* InGaZnO4 with an amorphous structure, O atom (bonded to 2 In and 2 Zn; 3.44 Å from the defect) at an O vacancy (charge 0; the missing O was bonded to 2 Ga and 1 Zn; nearest metals Ga at 2.3 Å, Zn at 2.7 Å, Ga at 3.1 Å, Ga at 3.2 Å and Zn at 3.5 Å): r²SCAN (remark: such values missed their lab check; a learned potential made the glass; includes a lasting rearrangement of the glass) quadrupole coupling C_Q of ¹⁷O 2.34 MHz, field-gradient asymmetry η 0.47
* an O vacancy near the interface of HfO2/SiO2 on Si(110), 1.6 Å into the amorphous SiO2 from interface 2, the first interface of SiO2 with HfO2, at a site bonded to 2 Si, Fermi level at the VBM of Si, against O2 molecules: HISS (remark: one site in one model; not checked against measurements) formation energy (charge 0) 5.23 eV
* F-terminated Si(111) with one F per top-layer Si atom, etch step (*Si)3Si• + SF4(g) → (*Si)3SiF + SF3(g) (the dangling bond taking F from SF4), 1.15 nm² supercell: transition-state theory on HSE06-D3(BJ)//r2SCAN+rVV10 with a CCSD(T) cluster correction (remark: this method missed its lab check on barriers; semilocal DFT tends to lower or remove radicals' barriers) log10 of the rate of crossing the barrier in s⁻¹ (from the gas at 1 Torr, per free site, 25 °C) -1.0, log10 of the rate of crossing the barrier in s⁻¹ (from the gas at 1 Torr, per free site, 250 °C) 0.3, log10 of the rate of crossing the barrier in s⁻¹ (from the gas at 1 Torr, per free site, 600 °C) 1.2, log10 of the rate constant of crossing the barrier in s⁻¹ (from the adsorbed state, 25 °C) 6.2, log10 of the rate constant of crossing the barrier in s⁻¹ (from the adsorbed state, 250 °C) 9.0, log10 of the rate constant of crossing the barrier in s⁻¹ (from the adsorbed state, 600 °C) 10.6
* C40 TaSi2(0001) with a flat, clean surface, (1×1) surface cell: PBEsol+SOC + Boltzmann transport (remark: the same calculation in r2SCAN missed its lab check on pure metals) diffuseness 1 - p of electron scattering (share of drift momentum lost, 0 if specular) 0.088, added resistivity times thickness per surface of a thick film (averaged over current directions) 2.34 μΩ cm nm, added resistivity times thickness per surface of a thick film (current along the less resistive of two perpendicular surface axes) 2.23 μΩ cm nm, added resistivity times thickness per surface of a thick film (current along the more resistive of two perpendicular surface axes) 2.45 μΩ cm nm, diffuseness 1 - p of electron scattering (share of drift momentum lost, 0 if specular) (before relaxation) 0.082, added resistivity times thickness per surface of a thick film (if it were fully diffuse) 26.49 μΩ cm nm
* alpha-GaN, Mn substitutional on Ga complexed with interstitial H, charge +1, Cs symmetry, local vibrational mode: the highest of 4, mainly a stretch of N-H: HSE06 at r2SCAN's lattice harmonic wavenumber 3551 cm-1
* orthorhombic Ni2SrP4 (space group Fddd), structure optimized with r2SCAN, axes chosen so that c > b > a: r2SCAN+SOC ballistic conductance per area (across the (001) plane) 0.254 ×10¹⁵ S/m², ballistic conductance per area (across the (100) plane) 0.279 ×10¹⁵ S/m², ballistic conductance per area (across the (010) plane) 0.370 ×10¹⁵ S/m², ballistic conductance per area (across the (110) plane) 0.304 ×10¹⁵ S/m², ballistic conductance per area (across the (101) plane) 0.279 ×10¹⁵ S/m², ballistic conductance per area (across the (011) plane) 0.352 ×10¹⁵ S/m²
* cubic Ir (space group Fm-3m), self-supporting film (orientation (110), thickness 1.09 nm), 8 atomic planes, ordered array of 9.5 F adatoms per nm² on the upper surface: RPBE on rescaled r2SCAN geometries (remark: functionals differ widely on its moments) largest atomic magnetic moment 0.00 μB
* monoclinic As2Se3 (space group C2/m), interstitial W: r2SCAN+rVV10 with HSE06 band edges (remark: a lower state may be missing; spin-orbit coupling matters here, and is left out; less sure for a partly filled d or f shell; this method missed its lab check) transition level above valence band (+4/+2) 0.51 eV, transition level below conduction band (+4/+2) 0.55 eV, transition level above valence band (+2/0) 0.58 eV, transition level below conduction band (+2/0) 0.48 eV
* O vacancy near the interface of a SiO2 layer on the polar faces of GaN, GaN(0001)/a-SiO2, Ga face, interface 1, 5.8 Å into a-SiO2, site coordinated by 2 Si: HSE (remark: one site in one model; a metastable level; includes a wider rearrangement of the stack; not converged with the cell's size; this method missed its lab check; includes rebonding) mass-weighted displacement ΔQ between the charge states (+1/0) 24.9 amu^½ Å
* hexagonal TaN (space group P-62m), interstitial O, in equilibrium with H2O and H2 at 1 bar each, compound phases excluded: r2SCAN+rVV10 on rescaled r2SCAN geometries (remark: not checked against measurements; beyond the dilute limit, so only a formal value) log10 of the solubility in O atoms per host atom (100 °C) -0.6, log10 of the solubility in O atoms per host atom (400 °C) -1.6, log10 of the solubility in O atoms per host atom (800 °C) -1.9
* a 4-atom Sn cluster on monolayer WSe2, lowest form found, unreacted with the surface: rev-vdW-DF2 (remark: the same calculation in r2SCAN+rVV10 missed its lab check; a cluster changed between flat and heaped in this method; the flat form isn't level) binding energy per atom against isolated adatoms (positive if bound) 1.53 eV, energy to detach one atom as an isolated adatom 2.47 eV, energy to split into adsorbed clusters of 2 and 2 atoms 2.51 eV
* hydroxylated rutile SnO2(110), with 4.7 terminal OH and 4.7 bridging OH per nm², reaction O-Sn(NMe2)3* + H2O → O-Sn(NMe2)2(OH)* + HNMe2 (co-reactant's ligand exchange; following O-H* + Sn(NMe2)4 → O-Sn(NMe2)3* + HNMe2; the grafted Sn is bonded to one O and one OH of the surface), 1.29 nm² cell: r2SCAN+rVV10 (remark: sensitive to the slab's thickness) H-N distance at the transition state (a bond that the reaction forms) 1.31 Å, Sn-O distance at the transition state (a bond that the reaction forms) 2.43 Å, O-H distance at the transition state (a bond that the reaction breaks) 1.18 Å, Sn-N distance at the transition state (a bond that the reaction breaks) 2.20 Å, lower bound on the transition state's imaginary frequency 825 cm-1
* Nb (space group Im-3m), As on Nb's site: r2SCAN + defect scattering theory residual resistivity in the dilute limit 5.25 μΩ cm per at.%
* unsupported 12-cation-layer (110) slab cleaved from ferroelectric o-HfO2 (Pca21), polar c axis, bare surfaces: r2SCAN+rVV10 (remark: not checked against measurements; the k-mesh can miss a band edge) ionisation energy (mean of both faces) 5.85 eV, electron affinity (mean of both faces) 1.60 eV, calculated band gap (counting any surface states) 4.2 eV
* zinc-blende GaAs, As on the Ga site, charge +1, spin 1/2, about Td symmetry, nucleus: Ga with 4 As at 2.45 to 2.46 Å, 6.18 Å from the atom with the most spin, mean of 12 alike: PBEsol on HSE06 geometries (remark: the isotropic part lacks core polarization) isotropic ⁶⁹Ga hyperfine coupling a -0.06 MHz, axial ⁶⁹Ga hyperfine coupling b (A∥ = a + 2b) -0.05 MHz
* gas-phase DEA reaction SiCl2Br + e⁻ → SiClBr + Cl⁻: ωB97M-V//ωB97X-D3(BJ) (remark: not checked against measurements) thermochemical threshold energy at 0 K -0.85 eV
* SiO2(0001) (α-quartz, 9.7 geminal SiOH/nm²), etch step (*O)SiF3 + COF2(g) → *OCOF + SiF4(g) (COF2 breaking the last Si-O back bond; once the site has reacted with 1 HF), cell area 1.44 nm²: transition-state theory on RPBE//r2SCAN+rVV10 (remark: r2SCAN+rVV10 missed its lab check on barriers) log10 of the rate of crossing the barrier in s⁻¹ (from the gas at 1 Torr, per free site, 25 °C) -69.7, log10 of the rate of crossing the barrier in s⁻¹ (from the gas at 1 Torr, per free site, 250 °C) -40.2, log10 of the rate of crossing the barrier in s⁻¹ (from the gas at 1 Torr, per free site, 600 °C) -24.3
* midway position of the rigid shift by 1/6[11-2] across (111) in a random face-centred cubic Ag0.5Au0.5 alloy, no segregation: RPBE on r2SCAN geometries (remark: not checked against measurements) generalized stacking fault energy 83.5 mJ/m²
* bare W(110) slab, MoCl5 adsorbed on a full inhibitor layer of C6H6 (bound by C6H6 → C6H5* + ½ H2; 2.7 per nm²), less one molecule per cell,, surface cell area 1.48 nm², p = 10 Pa: transition-state theory on rev-vdW-DF2//r2SCAN+rVV10 (remark: not checked against measurements; its electronic state is in doubt; with estimated vibrations) log10 of the equilibrium fractional coverage by the intact molecule, ignoring reactions (400 °C) 0.0
* unsupported 6-cation-layer (010) slab cleaved from ferroelectric o-Hf0.5Zr0.5O2 (Pca21), polar along c, Hf and Zr ordered in alternate layers, after adsorption of 2 NH3 on each face of the 27 Å² cell: one-shot HSE06 on r2SCAN+rVV10 orbitals and geometries (remark: not checked against measurements; the lowest empty level may be a vacuum state; sensitive to the arrangement of H; the k-mesh can miss a band edge) electron affinity (mean of both faces) 0.57 eV, calculated band gap (counting any surface states) 4.8 eV
* addition of neutral C2H4O2 to [MoO2(OH)2(H2O)] yielding [MoO2(C2H3O2)(OH)(H2O)2] in aqueous medium, ligand, in any protonation state: acetate: DLPNO-CCSD(T)/CBS//B3LYP-D4 plus ωB97M-V/SMD solvation with no outer waters (remark: not checked against measurements, and ωB97M-V/SMD's mean absolute error on binding constants is 8.1 log units) log10 of the equilibrium constant at 25 °C -0.7
* amorphous indium gallium zinc oxide (In:Ga:Zn = 3:1:1 in atomic ratio) with interstitial hydrogen, model 7 (168 atoms/cell): HISS (remark: a learned potential made the glass; the activation energy is too high, to judge by measurements) long-range migration barrier from the deepest site (charge +1) 1.30 eV
* a free-standing (-111) film of 5 cation layers cut from monoclinic (P21/c) ZrO2, with 2 H2O taken up on each face per 44 Å² cell: r2SCAN+rVV10 (remark: not checked against measurements; sensitive to the arrangement of H; the k-mesh can miss a band edge) ionisation energy (mean of both faces) 6.61 eV, electron affinity (mean of both faces) 2.38 eV, calculated band gap (counting any surface states) 4.2 eV
* amorphous In-Ga oxide (In:Ga = 3:1), O atom (bonded to 2 In and 1 Ga; 2.89 Å from the defect) (the lower in coupling of 2 such) at an O vacancy holding one H (charge -1; as H on metal; the missing O was bonded to 1 In and 2 Ga; nearest metals Ga at 1.8 Å, In at 2.0 Å, Ga at 2.7 Å, Ga at 3.0 Å and Ga at 3.5 Å): LAK on r2SCAN geometries (remark: such values missed their lab check; a learned potential made the glass; it may ionize in a larger cell; metals trap two of the electrons, and in HSE06 such forms are almost never as stable as charge +1) quadrupole coupling C_Q of ¹⁷O -4.76 MHz
* gas-phase dissociative electron attachment e⁻ + nBuSH → CH3CH2CH2CHSH⁻ + H, parent molecule: 1-butanethiol: r2SCAN-D4//ωB97X-D3(BJ) (remark: not checked against measurements) thermochemical threshold energy at 0 K 3.23 eV
* gaseous Ru(OAc)2⁺, quartet, cation of: bis(acetato)ruthenium: ωB97X-D3(BJ) Ru-O distance (center to ligand) 2.002 Å, smallest O-Ru-O angle 65 degrees, largest O-Ru-O angle 180 degrees
* C interstitial near the SiO2/4H-SiC(11-20) interface, 0.9 Å into the 4H-SiC from interface 1, bonded to 1 C + 2 Si at charge +2, bonded to 1 C + 3 Si at charge -2: r²SCAN (remark: one site in one model; a lower state of another sort isn't counted; the defect moves or rebonds away from this site; the same calculation in HSE06 missed its lab check) transition level above valence band of 4H-SiC (+1/0) 0.67 eV
* amorphous HfO2 between TiN(001) electrodes with 5.2 more O per nm², Ti atom (bonded to 5 N at 2.00 to 2.15 Å and 1 C at 2.15 Å; bonded to the added C; in the electrode's outer plane) at C on O's site (in the electrode's outer plane) in a stack: LAK ΔSCF on r2SCAN geometries (remark: atoms' shifts narrowly missed their lab check; one small model of the interface; the stack has a lower, rebuilt form; includes a wider rearrangement of the stack; atoms move off their sites) core-level Ti 2p binding-energy shift (relative to the same atom without the defect) -0.42 eV
* adsorbed Rh(CO)2 on Rh(111): r2SCAN+rVV10//rev-vdW-DF2 (remark: the same calculation in rev-vdW-DF2 missed its lab check; the slab's lower magnetic state isn't used) formation energy (against Rh(s), CH4(g), H2O(g) and H2(g)) 2.74 eV
* solid In(C7H11N2)(Me)2 (C7H11N2 has SMILES CN(C)Cc1ccc[n-]1), molecular crystal, space group P21/c, 4 formula units per primitive cell, hypothetical packing copied from the Al analogue: rev-vdW-DF2 (remark: this method missed its lab check on differences between like compounds; the real compound may be bridged, and far less volatile; this functional's sublimation energies depend on the pseudopotentials) static sublimation energy (no vibrations) 99.5 kJ/mol, sublimation enthalpy at 298 K (estimated as the static energy minus 2RT) 94.6 kJ/mol, energy to separate the crystal into unrelaxed molecules 102.9 kJ/mol, energy change of a free molecule on relaxing from its shape in the crystal -3.3 kJ/mol
* WO(OH)⁻ + OH channel of dissociative attachment to WO(OH)2 in the gas phase: CCSD(T)//ωB97X-D3(BJ) (remark: not checked against measurements; a ground state's spin is unsure) thermochemical threshold energy at 0 K 3.83 eV
* Sb substituting for one Si atom in the top layer of the Co/Si-terminated CoSi(100) surface: RPBE on rescaled rev-vdW-DF2 geometries (remark: the same calculation in rev-vdW-DF2 missed its lab check on pure metals; the clean slab may be magnetic) substitution energy (Sb taken from gaseous SbH3 minus 3/2 H2, Si returned to solid Si) -1.06 eV